Calculated properties

At the RPBE level, Sc diffusion along the (11-22)[1-100] symmetric tilt grain boundary in hcp Ru (remark: the same calculation in r2SCAN missed its lab check) shows a Sc_Ru–V_Ru pair migration barrier along [1-100] of 2.51 eV and a Sc_Ru–V_Ru pair migration barrier along [11-2-3] of 1.98 eV.